Formula; System; Method; Remark; Result
an isolated pair of neutral Kr and Ru atoms; lowest electronic state found, head-on collision, by centre-of-mass energy; scalar-relativistic LDA; not checked against measurements; "internuclear separation at closest approach for E = 1 eV 2.039 Å; internuclear separation at closest approach for E = 3 eV 1.875 Å; internuclear separation at closest approach for E = 10 eV 1.645 Å; internuclear separation at closest approach for E = 30 eV 1.403 Å; internuclear separation at closest approach for E = 100 eV 1.134 Å; internuclear separation at closest approach for E = 300 eV 0.897 Å"
(0001) face of beta-Si3N4 carrying 6.0 NH2 sites and 6.0 NH sites per nm²; "band of the twist of NH2 bonded to two Si (mixed with the Mo-N stretch of N bonded to Mo and Si; the higher in wavenumber of 2 such; one mode per cell) at the reacting site after the step N-MoF5* + N2H4 → N-MoF4(NHNH2)* + HF (earlier: MoF6 binds at N-H and loses F as HF; one surface proton had also moved), 1.5 nm² surface cell"; PBEsol; "not checked against measurements; the product may have lower forms; rough, from few k-points"; infrared intensity per cell, sum of the two in-plane polarizations 230 km/mol
polar orthorhombic (Pca21) Hf0.5Zr0.5O2 with Mn on 3.12% of the cation sites and compensating vacancies on 1.56% of the O sites; stress-free, one quasi-random Zr16Hf15MnO63 cell; r2SCAN; not checked against measurements; "B_H 207 GPa; Hill-averaged shear modulus 105 GPa"
(2×2)-O/Ru(0001) (0.25 ML, hcp hollow); O atom (bonded to C) of intact adsorbed CO2, areal coverage of 0.99 per square nanometer; RPBE ΔSCF on r2SCAN+rVV10 geometries; -; O 1s core-level binding energy relative to E_F (calibrated against one experimental peak) 533.98 eV